{"formula": "amorphous SiO2 with 4.1 OH/nm²", "case": "reaction O-H* + O-Sb(OEt)2* → (O)2Sb(OEt)* + EtOH (later ligand exchange; following O-H* + Sb(OEt)3 → O-Sb(OEt)2* + EtOH; the grafted Sb is bonded to one O of the surface), 1.45 nm² cell", "xc": "transition-state theory on HSE06-D3(BJ)//r2SCAN+rVV10", "remark": "r2SCAN+rVV10 missed its lab check on barriers; one patch of a glass that a learned potential made; the products lie above the transition state", "log₁₀ of the first-order rate constant for barrier crossing at 100 °C, in s⁻¹": 3.6, "log₁₀ of the first-order rate constant for barrier crossing at 200 °C, in s⁻¹": 5.5, "log₁₀ of the first-order rate constant for barrier crossing at 300 °C, in s⁻¹": 6.8, "log₁₀ of the first-order rate constant for barrier crossing at 400 °C, in s⁻¹": 7.6}
{"formula": "amorphous Ta2O5 with 4.7 OH/nm²", "case": "reaction O-H* + O-AlMeCl* → (O)2AlCl* + CH4 (later ligand exchange; following O-H* + AlMe2Cl → O-AlMeCl* + CH4; the grafted Al is bonded to one O and two OH of the surface), 1.27 nm² cell", "xc": "transition-state theory on HSE06-D3(BJ)//r2SCAN+rVV10", "remark": "r2SCAN+rVV10 missed its lab check on barriers; one patch of a glass that a learned potential made", "log₁₀ of the first-order rate constant for barrier crossing at 100 °C, in s⁻¹": 2.5, "log₁₀ of the first-order rate constant for barrier crossing at 200 °C, in s⁻¹": 4.5, "log₁₀ of the first-order rate constant for barrier crossing at 300 °C, in s⁻¹": 5.8, "log₁₀ of the first-order rate constant for barrier crossing at 400 °C, in s⁻¹": 6.7}
{"formula": "chlorine-terminated Ge(001)-2×1 surface", "case": "reaction Sn (second layer) + Ge (top layer) → Sn (top layer) + Ge (second layer) (direct exchange between the top two layers; the two bonded atoms swap places directly, with no adatom or vacancy to help), 2.56 nm² cell", "xc": "transition-state theory on HSE06-D3(BJ)//r2SCAN+rVV10", "remark": "not checked against measurements; a structure isn't fully relaxed; its electronic state is in doubt", "log₁₀ of the first-order rate constant for barrier crossing at 300 °C, in s⁻¹": -8.1, "log₁₀ of the first-order rate constant for barrier crossing at 400 °C, in s⁻¹": -4.8, "log₁₀ of the first-order rate constant for barrier crossing at 500 °C, in s⁻¹": -2.3}
{"formula": "SH/H-terminated Ge(100)-(2×1), one SH and one H per dimer, with the SH groups all on one side of the row", "case": "etch step (*Ge)2(*GeH)Ge(SH) + HF(g) + HF(g) → (*Ge)(*GeH)GeF(SH) + *GeH + HF(g) (HF breaking the Ge-Ge back bond, with a second HF as the proton's relay), at a site where one Ge atom starts bonded to S at 2.26, Ge at 2.45, Ge at 2.46, Ge at 2.50 Å, 1.28 nm² cell", "xc": "transition-state theory on RPBE//r2SCAN+rVV10", "remark": "r2SCAN+rVV10 missed its lab check on barriers", "log10 of the surface reaction rate constant in s⁻¹ at 25 °C, from the adsorbed state": -12.1}
{"formula": "clean Si(111)-2×2 with adatoms", "case": "reaction GeH3SiH3(g) → GeH3* + SiH3* (dissociative adsorption; GeH3 goes to the Si adatom and SiH3 to the Si rest atom) at an adatom and the nearest rest atom (bare Si and bare Si), 1.54 nm² cell", "xc": "transition-state theory on HSE06-D3(BJ)//r2SCAN+rVV10", "remark": "r2SCAN+rVV10 missed its lab check on barriers", "log10 of the surface reaction rate constant in s⁻¹, starting from the adsorbed state, at 800 °C": 9.3, "log10 of the surface reaction rate constant in s⁻¹, starting from the adsorbed state, at 1000 °C": 9.6}
{"formula": "otherwise clean GaSb(110) surface", "case": "reaction PHC(CH3)3* → PH* + H* + CH2C(CH3)2(g) (β-hydride elimination; the group's β H atom goes to a surface Sb atom that is three or more bonds from its site) at two bonded surface atoms (Ga-PHC(CH3)3 and Sb-H), 1.58 nm² cell", "xc": "transition-state theory on r2SCAN+rVV10", "remark": "not checked against measurements; a lower path may exist; the products lie above the transition state", "log10[k(400 °C)/s⁻¹], starting from the first state of the path": -5.8, "log10[k(550 °C)/s⁻¹], starting from the first state of the path": -2.0, "log10[k(700 °C)/s⁻¹], starting from the first state of the path": 0.6}
{"formula": "HfF4(100)", "case": "ligand transfer F* + AlCl2(CH3) → Cl* + AlFCl(CH3), which hands Cl to a top Hf atom (originally bonded to 6 F), 1.52 nm² cell", "xc": "transition-state theory on HSE06-D3(BJ)//r2SCAN+rVV10", "remark": "r2SCAN+rVV10 missed its lab check on barriers; the products lie above the transition state", "lg k from the beginning of the path, k in s⁻¹, at 150 °C": 11.0, "lg k from the beginning of the path, k in s⁻¹, at 250 °C": 11.2, "lg k from the beginning of the path, k in s⁻¹, at 350 °C": 11.4}
{"formula": "β-Si3N4(0001) functionalized with 6.0 NH2 and 6.0 NH per square nanometer", "case": "reaction N-SiMe(NMe2)2* + NH3 → N-SiMe(NH2)(NMe2)* + HNMe2 (co-reactant's ligand exchange; following N-H* + SiMe(NMe2)3 → N-SiMe(NMe2)2* + HNMe2; the grafted Si is bonded to one NH of the surface), 1.50 nm² cell", "xc": "transition-state theory on HSE06-D3(BJ)//r2SCAN+rVV10 with a ωB97M-V cluster correction", "remark": "r2SCAN+rVV10 missed its lab check on barriers", "base-10 logarithm of the forward reaction rate constant (s⁻¹) from the adsorbed complex at 300 °C": -4.3, "base-10 logarithm of the forward reaction rate constant (s⁻¹) from the adsorbed complex at 400 °C": -2.0}
{"formula": "Cl-terminated Si0.5Ge0.5(100)-(2×1) with one Cl per dimer atom", "case": "etch step (*Si)GeCl3 → *SiCl + GeCl2(g) (GeCl2 leaving; once the site has reacted with 2 Cl2), at the Ge that starts bonded to Cl at 2.18, Cl at 2.18, Cl at 2.20, Cl at 2.77 and Si at 2.53 Å, whose 2.18 Å bond breaks, whose 2.53 Å bond breaks, 1.22 nm² cell", "xc": "transition-state theory on rev-vdW-DF2//r2SCAN+rVV10", "remark": "r2SCAN+rVV10 missed its lab check on barriers; a lower path may exist; includes the strain of a crowded layer; one random arrangement of the alloy", "base-10 logarithm of the rate constant k (s⁻¹) for crossing the activation barrier at 25 °C": 8.3, "base-10 logarithm of the rate constant k (s⁻¹) for crossing the activation barrier at 250 °C": 10.3, "base-10 logarithm of the rate constant k (s⁻¹) for crossing the activation barrier at 600 °C": 11.4}
{"formula": "hydroxylated rutile SnO2 (110) surface with terminal and bridging OH densities of 4.7 and 4.7 nm⁻² respectively", "case": "reaction O-Ga(NMe2)2* + H2O → O-Ga(NMe2)(OH)* + HNMe2 (co-reactant's ligand exchange; following O-H* + Ga(NMe2)3 → O-Ga(NMe2)2* + HNMe2; the grafted Ga is bonded to one O and one OH of the surface), 1.29 nm² cell", "xc": "transition-state theory on rev-vdW-DF2//r2SCAN+rVV10", "remark": "r2SCAN+rVV10 missed its lab check on barriers; a barrierless path may exist; a structure isn't fully relaxed; charge probably enters the slab's conduction band, so it's sensitive to the k-mesh and method; sensitive to the slab's thickness; the products lie above the transition state; the reference surface relaxed to a lower form; the starting surface has a lower form; the surface rearranged as it relaxed", "log10 of the surface reaction rate constant in s⁻¹, starting from the adsorbed state, at 100 °C": 9.1, "log10 of the surface reaction rate constant in s⁻¹, starting from the adsorbed state, at 200 °C": 9.8, "log10 of the surface reaction rate constant in s⁻¹, starting from the adsorbed state, at 300 °C": 10.3}
{"formula": "hydroxylated hexagonal-phase La2O3 (0001) (OH coverage = 10.0 nm⁻²)", "case": "reaction O-H* + O-Ta(NtBu)(NEt2)2* → (O)2Ta(NtBu)(NEt2)* + HNEt2 (later ligand exchange; following O-H* + Ta(NtBu)(NEt2)3 → O-Ta(NtBu)(NEt2)2* + HNEt2; the grafted Ta is bonded to one O and one OH of the surface), 1.20 nm² cell", "xc": "transition-state theory on rev-vdW-DF2//r2SCAN+rVV10", "remark": "r2SCAN+rVV10 missed its lab check on barriers; may be largely strain; other bonds change too; the products lie above the transition state", "log₁₀ of the first-order rate constant for barrier crossing at 100 °C, in s⁻¹": 8.2, "log₁₀ of the first-order rate constant for barrier crossing at 200 °C, in s⁻¹": 9.1, "log₁₀ of the first-order rate constant for barrier crossing at 300 °C, in s⁻¹": 9.7, "log₁₀ of the first-order rate constant for barrier crossing at 400 °C, in s⁻¹": 10.1}
{"formula": "chlorinated α-Al2O3(0001), with 5.1 terminal Cl and 5.1 bridging OH per nm²", "case": "reaction O-H* + Si2Cl6 → O-Si(SiCl3)Cl2* + HCl (first ligand exchange; SiCl3 = trichlorosilyl), 1.37 nm² cell", "xc": "transition-state theory on r2SCAN+rVV10", "remark": "this method missed its lab check on barriers", "base-10 logarithm of the forward reaction rate constant (s⁻¹) from the adsorbed complex at 300 °C": -14.5, "base-10 logarithm of the forward reaction rate constant (s⁻¹) from the adsorbed complex at 400 °C": -10.6}
{"formula": "bare Nb(110)", "case": "reaction N2H4 → NHNH2* + H* (dissociative adsorption), 1.23 nm² cell", "xc": "transition-state theory on r2SCAN+rVV10", "remark": "this method missed its lab check on barriers", "log10 of the surface reaction rate constant in s⁻¹, starting from the adsorbed state, at 100 °C": 9.7, "log10 of the surface reaction rate constant in s⁻¹, starting from the adsorbed state, at 200 °C": 10.2, "log10 of the surface reaction rate constant in s⁻¹, starting from the adsorbed state, at 300 °C": 10.6, "log10 of the surface reaction rate constant in s⁻¹, starting from the adsorbed state, at 400 °C": 10.9}
{"formula": "pristine bixbyite In2O3(111) surface", "case": "ligand transfer O* + MoF6 → O-MoF5* + F*, which hands F to a top In atom (originally bonded to 5 O), 1.78 nm² cell", "xc": "transition-state theory on r2SCAN+rVV10", "remark": "not checked against measurements; a higher saddle may lie on the way; the ligand ends on another atom", "log10 of the surface reaction rate constant in s⁻¹ at 150 °C, from the adsorbed state": 10.8, "log10 of the surface reaction rate constant in s⁻¹ at 250 °C, from the adsorbed state": 11.3, "log10 of the surface reaction rate constant in s⁻¹ at 350 °C, from the adsorbed state": 11.6}
{"formula": "hydroxylated bixbyite Y2O3(111), OH_br density = 3.1 nm⁻² (br = bridging)", "case": "reaction O-H* + WF6 → O-WF5* + HF (first ligand exchange), 1.94 nm² cell", "xc": "transition-state theory on HSE06-D3(BJ)//r2SCAN+rVV10", "remark": "r2SCAN+rVV10 missed its lab check on barriers; a higher saddle may lie on the way; a more strongly bound state lies off this path; other bonds change too", "log10 of the surface reaction rate constant in s⁻¹, starting from the adsorbed state, at 100 °C": -8.1, "log10 of the surface reaction rate constant in s⁻¹, starting from the adsorbed state, at 200 °C": -3.7, "log10 of the surface reaction rate constant in s⁻¹, starting from the adsorbed state, at 300 °C": -0.9, "log10 of the surface reaction rate constant in s⁻¹, starting from the adsorbed state, at 400 °C": 1.1}
{"formula": "amorphous Si2N2O surface bearing 1.7 NH2 groups, 3.4 OH groups and 3.4 NH groups per square nanometer", "case": "etch step (*NH)2(*O)Si(OH) + HCl(g) → (*NH)2SiCl(OH) + *OH (HCl breaking the Si-O back bond), at the Si that starts bonded to O at 1.62, O at 1.66, N at 1.70 and N at 1.73 Å, whose 1.66 Å bond breaks, 1.18 nm² cell", "xc": "transition-state theory on rev-vdW-DF2//r2SCAN+rVV10", "remark": "r2SCAN+rVV10 missed its lab check on barriers; a higher saddle may lie on the way; a proton is already shared or passed in the adsorbed state; its edge-sharing tetrahedra may be unusually reactive; one patch of a glass that a learned potential made; one site of one small amorphous model; the saddle covers only a later part of the step; the surface is metastable, as it has a lower form", "log10 k (k in s⁻¹, reaction from the adsorbed state, 25 °C)": -15.7, "log10 k (k in s⁻¹, reaction from the adsorbed state, 250 °C)": -3.4, "log10 k (k in s⁻¹, reaction from the adsorbed state, 600 °C)": 3.3}
{"formula": "LaF3(0001)", "case": "ligand transfer F* + TaCl5 → Cl* + TaFCl4, which hands Cl to a top La atom (originally bonded to 9 F), 1.33 nm² cell", "xc": "transition-state theory on ωB97M-V//r2SCAN+rVV10", "remark": "r2SCAN+rVV10 missed its lab check on barriers; a higher saddle may lie on the way; a lower path may exist; other bonds change too; the products lie above the transition state; the saddle may be that of another motion", "log10 of the surface reaction rate constant in s⁻¹ at 150 °C, from the adsorbed state": 4.0, "log10 of the surface reaction rate constant in s⁻¹ at 250 °C, from the adsorbed state": 5.7, "log10 of the surface reaction rate constant in s⁻¹ at 350 °C, from the adsorbed state": 6.8}
{"formula": "wurtzite-phase ZnO(10-10) carrying 3.0 terminal OH/nm², 3.0 bridging OH/nm² and 3.0 H2O/nm²", "case": "reaction O-H* + Si2Cl6 → O-Si(SiCl3)Cl2* + HCl (first ligand exchange; SiCl3 = trichlorosilyl), 1.34 nm² cell", "xc": "transition-state theory on r2SCAN+rVV10", "remark": "this method missed its lab check on barriers; a barrierless path may exist; a lower path may exist; a more strongly bound state lies off this path", "log10 of the surface reaction rate constant in s⁻¹, starting from the adsorbed state, at 100 °C": 7.6, "log10 of the surface reaction rate constant in s⁻¹, starting from the adsorbed state, at 200 °C": 8.7, "log10 of the surface reaction rate constant in s⁻¹, starting from the adsorbed state, at 300 °C": 9.4, "log10 of the surface reaction rate constant in s⁻¹, starting from the adsorbed state, at 400 °C": 9.9}
{"formula": "bare anatase TiO2(101)", "case": "reaction H2O → OH* + H* (dissociative adsorption), 1.16 nm² cell", "xc": "transition-state theory on HSE06-D3(BJ)//r2SCAN+rVV10", "remark": "r2SCAN+rVV10 missed its lab check on barriers", "base-10 logarithm of the forward reaction rate constant (s⁻¹) from the adsorbed complex at 400 °C": 7.5}
{"formula": "GaAs(110) clean surface", "case": "reaction Te(C2H5)2(g) → TeC2H5* + C2H5* (dissociative adsorption; TeC2H5 goes to the Ga atom and C2H5 to the As atom) at two bonded surface atoms (bare Ga and bare As), 1.35 nm² cell", "xc": "transition-state theory on RPBE//r2SCAN+rVV10", "remark": "r2SCAN+rVV10 missed its lab check on barriers", "log10 of the surface reaction rate constant in s⁻¹, starting from the adsorbed state, at 400 °C": 1.0, "log10 of the surface reaction rate constant in s⁻¹, starting from the adsorbed state, at 550 °C": 3.3, "log10 of the surface reaction rate constant in s⁻¹, starting from the adsorbed state, at 700 °C": 4.9}
{"formula": "InSb(110) clean surface", "case": "reaction Zn(C2H5)2(g) → ZnC2H5* + C2H5* (dissociative adsorption; ZnC2H5 goes to the Sb atom and C2H5 to the In atom) at two bonded surface atoms (bare In and bare Sb), 1.80 nm² cell", "xc": "transition-state theory on ωB97M-V//r2SCAN+rVV10", "remark": "r2SCAN+rVV10 missed its lab check on barriers", "log10 of the surface reaction rate constant in s⁻¹, starting from the adsorbed state, at 300 °C": 7.2, "log10 of the surface reaction rate constant in s⁻¹, starting from the adsorbed state, at 400 °C": 8.0, "log10 of the surface reaction rate constant in s⁻¹, starting from the adsorbed state, at 500 °C": 8.5}